Simulation summary

| Crystal | System | Method | Remark | Result |
|---|---|---|---|---|
| amorphous HfO2 film surface with an areal OH density of 6.7/nm² | reaction O-H* + HfCp(OMe)3 → O-Hf(C5H5)(OMe)2* + MeOH (HfCp(OMe)3 = (cyclopentadienyl)trimethoxohafnium) at a full inhibitor layer of bis(dimethylamino)dimethylsilane (bound by SiMe2(NMe2)2 + H* → SiC4H12N* + C2H7N; 1.7 per nm²), in-plane cell area 1.19 nm² | rev-vdW-DF2//r2SCAN+rVV10 | not checked against measurements; includes a rearrangement of the surface; one patch of a glass that a learned potential made | ΔE, separated reactants → adsorbed products -0.57 eV; overall reaction energy, separated reactants to separated products 0.02 eV |
| amorphous In-Ga-Zn oxide (In:Ga:Zn = 1:3:6) | Ga atom (neighbours O at 1.83, 1.88 and 1.88 Å; H at 1.59 Å; nearest metal Zn at 3.05 Å; 1.59 Å from the defect) at an O vacancy holding one H (charge +1; as H on metal; the missing O was bonded to 2 Ga and 2 Zn; nearest metals Ga at 1.8 Å, Ga at 2.3 Å, Zn at 2.3 Å, Zn at 2.5 Å and Zn at 3.2 Å) | LAK on r2SCAN geometries | such values missed their lab check; a learned potential made the glass | ⁷¹Ga QCC (C_Q) -12.0 MHz; η_Q 0.69 |
| Si(111) covered by 1 ML H (one per top Si atom) | etch step (*Si)SiH2F → *SiF + SiH2(g) (SiH2 leaving), 1.15 nm² slab cell | ωB97M-V//r2SCAN+rVV10 | r2SCAN+rVV10 missed its lab check on barriers; a structure isn't fully relaxed; the products lie above the transition state; the saddle covers only part of the step | overall barrier including desorption (largest rise from any state to a later one) 2.81 eV |
| the reaction Al(CH3CH(CH2)CH3)2(CH2CHCH2)* → Al(CH3CH(CH2)CH3)(CH2CHCH2)* + CH3CH(CH2)CH3* on Al/Ni-terminated NiAl(110) | - | harmonic transition-state theory on RPBE//rev-vdW-DF2 | the barrier may be far too high, as the path may not begin at the reactant's lowest pose; the reactant is unbound in this method, so this means little | log10 of the forward rate constant in s⁻¹ at 200 °C 7.4; log10 of the forward rate constant in s⁻¹ at 300 °C 8.3; log10 of the forward rate constant in s⁻¹ at 400 °C 8.9 |
| W(110) with a terrace Cl density of 3.5 per nm² | etch step *WCl3 + *Cl → WCl4(g) (the W is an adatom, and takes Cl from the terrace), 1.13 nm² slab cell | rev-vdW-DF2//r2SCAN+rVV10 | not checked against measurements; a structure isn't fully relaxed | reaction energy excluding product desorption 0.44 eV |
| a free-standing (111) film of 5 cation layers cut from monoclinic (P21/c) ZrO2 | with 6 H2O taken up on each face per 49 Å² cell | r2SCAN+rVV10 | the same calculation in HSE06 missed its lab check; some molecules are loosely bound and turn easily; sensitive to the arrangement of H; the k-mesh can miss a band edge | depth of the bulk valence band maximum below the average of the two surface vacuum levels 6.19 eV |
| AlN(0001) with 3/4 ML NH2 and 1/4 ML NH3 on the top-layer Al atoms | reaction N-H* + Si(nPr)(OMe)3 → N-Si(nPr)(OMe)2* + MeOH (Si(nPr)(OMe)3 = trimethoxy(propyl)silane), A = 1.00 nm², P = 10 Pa | transition-state theory on HSE06-D3(BJ)//r2SCAN+rVV10 | r2SCAN+rVV10 missed its lab check on sticking probabilities; a higher saddle may lie on the way; the polar slab has an unscreened field | Arrhenius activation energy E_a with the adsorbed state as initial state, T = 250 °C 1.59 eV; log10 of the first-order rate constant for reaction of the adsorbed species, in s⁻¹, at 250 °C -5.7; log10 k_r (reverse reaction, k_r in s⁻¹) at 250 °C 6.4; log10 of the reactive sticking probability at 250 °C -17.2 |
| H2O2 adsorbed on dried amorphous SiO2, with strained, exposed Si and 1.4 free OH per nm² | coverage 0.69 per nm², intact | rev-vdW-DF2//r2SCAN+rVV10 | the same calculation in r2SCAN+rVV10 missed its lab check; one small patch, and a learned potential made the glass; the surface is metastable, as it has a lower form | adsorption energy (negative if bound) -0.98 eV |